LAK on r²SCAN geometries predicts that an In atom (neighbours O at 2.02, 2.12, 2.12, 2.20 and 2.43 Å; nearest metal In at 3.02 Å; 5.57 Å from the defect) at an O vacancy holding one H (charge 0; as H on metal; the missing O was bonded to 1 In, 1 Ga and 1 Zn; nearest metals Zn at 1.4 Å, Ga at 2.0 Å, In at 3.0 Å, In at 3.2 Å and Ga at 3.3 Å) in melt-quenched amorphous InGaZnO4 (quench rate 270 K/ps) (remark: a learned potential made the glass; it may ionize in a larger cell; this form is never the stable one in HSE06) has a local s spin magnetization inside the PAW sphere of 0.002 electrons, a p-orbital spin population in the atom's PAW sphere of 0.001 electrons and a d-orbital spin population in the atom's PAW sphere of 0.000 electrons.